Calculated properties

Within DFT-r2SCAN, mercury gallium sulfide (Hg<sub>3</sub>Ga<sub>2</sub>S<sub>6</sub>) (P3<sub>1</sub>) (spin polarization neglected) is found to have a density of 5.92 g/cm^3 and an atomisation energy per atom of 2.73 eV/atom.

Within DFT-r2SCAN, LuNi intermetallic (Pnma) is found to have a density of 10.47 g/cm^3, an E<sub>compound</sub> − E<sub>competing</sub> phases of -48 meV/atom, an atomisation energy per atom of 4.91 eV/atom and an electronic density of states at the Fermi level N(E<sub>F</sub>) of 0.58 per eV per atom.

cesium indium telluride (CsIn<sub>2</sub>Te<sub>4</sub>) (C2/m) was studied in r2SCAN+rVV10, where its density equals 4.88 g/cm^3, its E<sub>compound</sub> − E<sub>competing</sub> phases equals 108 meV/atom and its atomisation energy per atom equals 2.87 eV/atom.

Within DFT-r2SCAN, sodium lanthanum indium nitride (NaLa<sub>4</sub>In<sub>2</sub>N<sub>3</sub>) (R-3m) is found to have a density of 5.93 g/cm^3, an atomisation energy per atom of 4.61 eV/atom and an electronic density of states at the Fermi level N(E<sub>F</sub>) of 0.452 per eV per atom.

calcium nickel boride (CaNi<sub>3</sub>B<sub>2</sub>) (P6/mmm) was studied in DFT-r2SCAN, where its density equals 6.03 g/cm^3, its atomisation energy per atom equals 5.09 eV/atom and its electronic density of states at the Fermi level N(E<sub>F</sub>) equals 0.419 per eV per atom.

Within r2SCAN+rVV10, bismuth ruthenium oxide (BiRu<sub>3</sub>O<sub>9</sub>) (R-3) is found to have a density of 6.62 g/cm^3, an E<sub>compound</sub> − E<sub>competing</sub> phases of 38 meV/atom and an atomisation energy per atom of 4.83 eV/atom.

Na<sub>6</sub>SeS<sub>5</sub> (P-62m) was studied in r2SCAN+rVV10, where its density equals 2.38 g/cm^3, its E<sub>compound</sub> − E<sub>competing</sub> phases equals 3 meV/atom and its atomisation energy per atom equals 3.08 eV/atom.

yttrium iridium oxide (YIrO<sub>5</sub>) (C2/c) was studied in DFT-r2SCAN, where its density equals 6.18 g/cm^3, its E<sub>compound</sub> − E<sub>competing</sub> phases equals 135 meV/atom, its atomisation energy per atom equals 5.32 eV/atom and its electronic density of states at the Fermi level N(E<sub>F</sub>) equals 0.43 per eV per atom.

Cu<sub>4</sub>ZnGa<sub>2</sub>GeS<sub>8</sub> (P-42m) was studied in r2SCAN+rVV10, where its density equals 4.46 g/cm^3, its E<sub>compound</sub> − E<sub>competing</sub> phases equals 10 meV/atom and its atomisation energy per atom equals 3.94 eV/atom.

titanium silicide (Ti<sub>3</sub>Si) (Pm-3m) was studied in DFT-r2SCAN, where its density equals 4.59 g/cm^3, its E<sub>compound</sub> − E<sub>competing</sub> phases equals 97 meV/atom, its atomisation energy per atom equals 5.12 eV/atom and its electronic density of states at the Fermi level N(E<sub>F</sub>) equals 0.84 per eV per atom.

Within r2SCAN+rVV10, HgTi<sub>4</sub>Se<sub>8</sub>I (R3m) is found to have a density of 4.02 g/cm^3, an atomisation energy per atom of 4.15 eV/atom and an electronic density of states at the Fermi level N(E<sub>F</sub>) of 0.392 per eV per atom.

Within DFT-r2SCAN, ruthenium germanide (Ru<sub>3</sub>Ge) (P6<sub>3</sub>/mmc) is found to have a density of 11.27 g/cm^3, an E<sub>compound</sub> − E<sub>competing</sub> phases of 250 meV/atom, an atomisation energy per atom of 5.57 eV/atom and an electronic density of states at the Fermi level N(E<sub>F</sub>) of 0.66 per eV per atom.

InAsO<sub>4</sub> (P2/c) was studied in r2SCAN+rVV10, where its density equals 6.59 g/cm^3, its E<sub>compound</sub> − E<sub>competing</sub> phases equals 64 meV/atom and its atomisation energy per atom equals 4.46 eV/atom.

Ba2MgO3 (Immm) was studied in DFT-r2SCAN, where its density equals 5.44 g/cm^3, its E<sub>compound</sub> − E<sub>competing</sub> phases equals 189 meV/atom and its atomisation energy per atom equals 5.02 eV/atom.

scandium titanium oxide (Sc<sub>2</sub>Ti<sub>3</sub>O<sub>9</sub>) (C2/c) was studied in DFT-r2SCAN, where its density equals 4.11 g/cm^3, its E<sub>compound</sub> − E<sub>competing</sub> phases equals 26 meV/atom and its atomisation energy per atom equals 6.90 eV/atom.

Within r2SCAN+rVV10, rubidium gallium selenide (RbGaSe<sub>3</sub>) (R-3) is found to have a density of 4.25 g/cm^3, an E<sub>compound</sub> − E<sub>competing</sub> phases of 62 meV/atom and an atomisation energy per atom of 3.25 eV/atom.